First-principles data

Task: estimate the DFT (PBEsol) result for Sc at the (10-11)[1-210] symmetric tilt grain boundary in hcp Ru (one solute atom per 0.66 nm²) (remark: the same calculation in r2SCAN missed its lab check).
Answer: segregation energy from a substitutional site in bulk Ru (negative if bound) (most stable site) -0.49 eV